First-principles data

Q: What does r²SCAN+rVV10 shifted to the HSE06 gap give for C₁₂H₂₀N₁₂Na₂NiO₁₈ (space group #2)?
A: The refractive index at 589 nm in a direction 27° from the a axis is 1.44, the real part of the refractive index at 589 nm with the electric field 23° off the b axis is 1.71 and the 589 nm refractive index for polarization 37° off the c-axis is 1.71.

Q: What does r2SCAN give for Al₂Pd₃La (space group #191)?
A: The zz component of the La electric-field-gradient tensor in its principal axis system is 4.11 ×10²¹ V/m², the η of the EFG at La is 0.00, the unsigned quadrupole coupling constant (QCC) of La is 20.5 MHz, the max. NQR freq. (La) is 4.38 MHz, the zz component of the Pd electric-field-gradient tensor in its principal axis system is -4.15 ×10²¹ V/m² and the η of the EFG at Pd is 0.30.

Q: What does r2SCAN give for SrCa3Au4 (space group P4/mmm)?
A: The Fermi-level density of states is 0.67 per eV per atom.

Task: estimate the r²SCAN+rVV10 result for Cs2PbPuSe4 (space group P2/m).
Answer: m*_DOS (electrons) 6.0 m₀, effective density of states for electrons at room temperature 3.6e+20 cm⁻³, splitting between the lowest CB and the next like-spin CB 0.05 eV, hole effective mass m_p* 0.97 m₀, m*_DOS,h 1.1 m₀ and effective density of states for holes at room temperature 2.8e+19 cm⁻³

Task: estimate the r2SCAN result for Ga₆RuCa₂ (space group #164).
Answer: zz component of the Ca electric-field-gradient tensor in its principal axis system 1.72 ×10²¹ V/m², η of the EFG at Ca 0.00, unsigned quadrupole coupling constant (QCC) of Ca 1.70 MHz, max. NQR freq. (Ca) 0.364 MHz, zz component of the Ru electric-field-gradient tensor in its principal axis system -1.49 ×10²¹ V/m² and η of the EFG at Ru 0.00

Q: What does r2SCAN give for orthorhombic Y₃Ge₅?
A: The E_f is -0.77 eV atom⁻¹.

Task: estimate the r²SCAN+rVV10 result for CePb₂Cs₃Se₆ (space group #12).
Answer: Fermi-level density of states 0.56 per eV per atom

Q: What does r2SCAN give for Zr5AgGe3 (space group P63/mcm)?
A: The worst-axis resistivity scaling figure of merit ρ_0 × λ is 75.9 ×10⁻¹⁶ Ω m².

Task: estimate the r²SCAN+rVV10 shifted to the HSE06 gap result for C₁₅H₁₄BrNO₂ (space group #2).
Answer: refractive index in the long-wavelength limit 1.79, ε_∞ 3.22, optical constant n at 589 nm 1.84, optical anisotropy Δn in the long-wavelength limit 0.334, birefringence Δn at 589 nm 0.377 and V_d 23

Task: estimate the r2SCAN result for CuBaSeF (space group #129).
Answer: average Ba Bader charge 1.57 e, average Cu Bader charge 0.35 e, average Se Bader charge -1.06 e and average F Bader charge -0.85 e

Q: What does r²SCAN+rVV10 give for C10H16N6NiO6 (space group P21/c)?
A: The ΔE_hull is 352 meV per atom, the E_coh is 4.48 eV atom⁻¹ and the mass density is 1.70 g/cm³.

Task: estimate the r2SCAN result for GaBi₃O₆ (space group #36).
Answer: VB1–VB2 splitting 0.00 eV

Q: What does r2SCAN give for Y₇C₂Sb₃ (space group #65)?
A: The mass density is 5.80 g/cm³.

Q: What does r2SCAN give for In₈AuAg₃ (space group #221)?
A: The closest Ag–In contact distance is 2.86 angstrom and the closest Au–In contact distance is 2.86 angstrom.

Q: What does HSE06 give for Zn₃NaF₇ (space group #15)?
A: The calculated smallest valence-to-conduction band separation at the same k-point is 5.31 eV and the calculated electronic band gap E_g with SOC included is 5.30 eV.

Task: estimate the r2SCAN result for IrRhNiCr (space group #25).
Answer: second-order elastic constant C11 430 GPa, second-order elastic constant C12 173 GPa, second-order elastic constant C13 94.8 GPa, second-order elastic constant C22 327 GPa, second-order elastic constant C23 160 GPa and second-order elastic constant C33 455 GPa